First-principles data

As measured, CuSeO3 (phase not stated) has a band gap of 3.9 eV. HSE03 gives copper selenite (P1̄) (remark: not the ground state) a calculated band gap Eg of 2.69 eV.

r2SCAN meta-GGA gives AgBTe₂ (Cc) (under 4 GPa pressure) (remark: doubtful: it relaxed to a cell whose proportions differ from the given one's by over 8%) a calculated band gap Eg of 0.76 eV.

In experiments on BaSi2 (Pnma), the band gap is 1.3 eV (orthorhombic, BaSi2 type, 300 K, indirect; one of two listed values). CAM-B3LYP predicts that orthorhombic barium disilicide has a calculated band gap Eg of 4.16 eV.

DFT-LDA predicts that BaSnS3 (R-3c) has a calculated band gap Eg of 0.30 eV.

r2SCAN meta-GGA predicts that HfCo₂Si₂ (I4/mmm) has a calculated band gap Eg of 0.00 eV.

GW (G0W0 from r²SCAN) gives HgTl₂F₂ (I4/mmm) a calculated band gap Eg of 2.22 eV.

Measurements on Mn (phase not stated) at ambient pressure find a band gap of 0 eV (a metal, no gap). rev-vdW-DF2 gives manganese (R3̄m) (under 5 GPa pressure) a calculated band gap Eg of 0.00 eV.

r2SCAN meta-GGA gives TiSn₃C₄ (P3m1) a calculated band gap Eg of 1.03 eV.